First-principles data

At the r²SCAN level, Ce on Sn's site in rutile SnO2 (space group P42/mnm) shows a QTAIM charge of the Ce atom with the defect in the 0 charge state of 2.45 e.
According to r²SCAN+rVV10, charge-compensated Y-doped tetragonal ZrO2 (P42/nmc) with Y on 6.25% of cation sites and vacancies on 1.56% of O sites (clamped to the polar phase's (111) plane at +1% biaxial strain, in its own lowest orientation, one quasi-random Zr30Y2O63 cell) has a mass per unit volume of 5.963 g/cc and an effective IR-active phonon frequency of 215 cm⁻¹.
At the transition-state theory on optB88-vdW//r²SCAN+rVV10 level, the reaction Si3H8 → SiH2(SiH3)* + SiH3* (opening one of the surface's Si-O bonds) on dried amorphous SiO2 surface exposing strained Si sites (free OH density 1.4 nm⁻²) (1.45 nm² cell, gas at 10 Pa) (remark: r2SCAN+rVV10 missed its lab check on sticking probabilities; one patch of a glass that a learned potential made; the slab has a lower form; with estimated vibrations) shows a log10 of the net turnover frequency in s⁻¹ at 150 °C, neglecting competing reactions of -7.3, a log10 of the net turnover frequency in s⁻¹ at 250 °C, neglecting competing reactions of -6.2, a log10 of the net turnover frequency in s⁻¹ at 350 °C, neglecting competing reactions of -5.4 and a log10 of the net turnover frequency in s⁻¹ at 450 °C, neglecting competing reactions of -4.9.
At the HSE06 level, wurtzite AlN with Lu on 8.33% of the cation sites (stress-free, one quasi-random Al44Lu4N48 cell) (remark: the same calculation in r2SCAN+rVV10 missed its lab check) shows a high-frequency relative permittivity ε_∞ perpendicular to c of 4.31 and an ε_∞ parallel to c of 4.49.
At the HSE06 (partly with r²SCAN force constants) + T-matrix and Boltzmann transport level, V_O in corundum (aluminum oxide) (neutral, averaged over directions) (remark: the same calculation in r2SCAN missed its lab check; a lower structure may have been missed; this charge state may not be the stable one) shows a critical defect density n_c for a 10% loss of lattice thermal conductivity (LTC) at 300 K of 1e+20 per cm³.
According to r²SCAN, a near-interface H_i at the GaN(0001)/pseudomorphic Al0.25Ga0.75N interface (0.1 Å into the Al0.25Ga0.75N from interface 2, the N face, (000-1), of GaN against Al0.25Ga0.75N, bonded to 1 Ga + 1 N at charge +1, bonded to 1 Al + 2 Ga at charge -1) (remark: one site in one model; the same calculation in HSE06 missed its lab check) has a spacing of the (q/q−1) and (q+1/q) charge transition levels, U_eff = ε(q/q−1) − ε(q+1/q), at q = 0 of -1.57 eV.
At the r²SCAN+rVV10 level, the reaction Si-O + HBr → Si-Br + H-O of one molecule with one Si-O bond in organosilicate glass (SiCOH) with CH2 as a quarter of its bridges (modelled as Si32C16O48H32) (lowest found in a search over such bonds) (remark: this method missed its lab check on reaction energies; the glass is a bond-switching model) shows an energy of reaction from the separated gas molecule and glass, negative when energetically favored of -0.02 eV.
According to harmonic transition-state theory on r²SCAN+rVV10//rev-vdW-DF2, the elementary step Al(CH3)3* + RhCl3* → Al(CH3)3Cl* + RhCl2* on Al/Rh-terminated RhAl(110) (remark: the same calculation in rev-vdW-DF2 missed its lab check on barriers; close to its periodic image, so may depend on the cell's size; further bonds break past the saddle) has a log10 of the forward reaction rate per site in s⁻¹ at unit coverages and 200 °C of 9.7, a log10 of the forward reaction rate per site in s⁻¹ at unit coverages and 300 °C of 10.0 and a log10 of the forward reaction rate per site in s⁻¹ at unit coverages and 400 °C of 10.3.
According to ωB97M(2)//PBE0-D3(BJ), the gas-phase reaction AlH2Br → AlH2 + Br (remark: not checked against measurements) has a bond strength as the dissociation enthalpy at T = 298 K of 435.2 kJ mol⁻¹.
According to r²SCAN with semicore states, an O atom (bonded to 1 In, 1 Ga and 2 Zn at 1.86 to 2.23 Å) in amorphous In-Ga-Zn-O (In:Ga:Zn = 1:1:4) (defect-free, quenched sample 3) (remark: such values missed their lab check; a learned potential made the glass) has a C_Q(¹⁷O) of 3.60 MHz.
At the RPBE ΔSCF on r²SCAN+rVV10 geometries level, an S atom (bonded to H and C, and to 2 W of the surface) of intact adsorbed MeSH on bare W(110) (coverage 0.88 per nm²) (remark: its lab check passed, but had no case like this; at best metastable, as a reacted form is lower) shows a S 2p3/2 BE (vs. E_F, one-point calibration to experiment) of 164.19 eV.
According to r²SCAN+rVV10 with HSE06 band edges + a hydrogenic model with r²SCAN's band mass, substitutional sodium on the antimony site in rhombohedral antimony(III) telluride (space group R-3m, #166) (in the growth that favours it most, with chemical potentials relative to the elements of -1.77 eV for Na and -0.28 eV for Sb) (remark: an unsure finite-size correction; not checked against measurements) has a formation energy (charge 0, Fermi level at VBM) of 0.19 eV and a formation energy (charge -1, Fermi level at VBM) of 0.19 eV.